DFT-PBEsol gives RhPdIn2 in P4/mmm, #123 (P4/mmm configuration 2 prior to optimization) a C13 of 148.8 GPa, a C33 of 166.3 GPa, a C44 of 73.26 GPa, a ΔE relative to P4/mmm (form 1) of -3.84 meV per atom, a Poisson's ratio (Voigt–Reuss–Hill average) of 0.390 and a speed of sound (longitudinal, polycrystalline) of 4.325 km/s.